With PBE+D3(BJ), we obtain for VTaSe₄ (P6̄m2) (ferromagnetic) a magnetization M of 0.17 μ_B/atom.

With B3LYP, we obtain for ScN (P63mc) (on the lattice of InN) a calculated VBM–CBM gap of 4.45 eV. As measured, unstrained ScN (Fm-3m) has a band gap of 0.9 eV.